A neutral vacant indium site (VIn) (site 2 of 4) in monoclinic ordered In0.625Al0.375N in Pm, No. 6 (simulation box of 32 atoms) was studied in DFT (LDA) (remark: doubtful), where its calculated widest gap near the Fermi level equals 0.482 eV.
NbVO4 in Cmcm was studied in r2SCAN-L, where its magnetic moment equals 0.33 μB/atom.
Within DFT-r2SCAN, a neutral vacant tungsten site (VW) (next to 3 S and 3 Te) in trigonal ordered W0.5Mo0.5S0.5Te1.5 in P3m1, No. 156 (vs. pure elements, 48 atoms/cell) (remark: doubtful: it includes the strain energy of another functional's geometry) is found to have a formation energy of 3.01 eV.
Within AM05, L12 Pt3Sn in Pm-3m, No. 221 is found to have a density of states within about 0.4 eV of the Fermi level of 0.343 states/eV per atom.
Within DFT-r2SCAN, orthorhombic Pb4SnS4Se in Imm2, No. 44 is found to have a volume of 26.8 Å³/atom.
a (110)-oriented tetragonal Hf4VN4 surface in I4/m, No. 87 (4.9 Å thick layer) was studied in DFT-r2SCAN, where its surface energy equals 2.89 J/m2.
A neutral As vacancy (site 1 of 4) in GaAl6As7 in I-4m2 (28-atom cell, from the pure elements) was studied in DFT (LDA) (remark: doubtful: it includes the strain energy of another functional's geometry), where its formation energy equals 3.38 eV.
Within DFT-PBEsol, rhombohedral Ga4BP4Sb in R3m, No. 160 is found to have a bulk modulus of 82 GPa.
Within DFT-HSE06, the (111) surface of Pd6Ag2B in Fm-3m (18.5 Å film) is found to have a work function of 4.82 eV.
A neutral O vacancy (site 5 of 5) in Ca2NiTe4O10Cl2 in P-1 (38-atom cell) was studied in r2SCAN+rVV10, where its net spin moment of the cell equals 4 μB and its largest spin moment on one atom equals 1.646 μB.
Within DFT-PBEsol, B4As3P in P-43m is found to have a bulk modulus of 148 GPa.
Within DFT-HSE06, a neutral Fe vacancy in Fe2PtNi in I4/mmm (32-atom cell) is found to have a density of states within about 0.4 eV of the Fermi level of 0.335 states/eV per atom, a spin polarisation near the Fermi level of -46.88 % and a largest spin moment on one atom of 3.513 μB.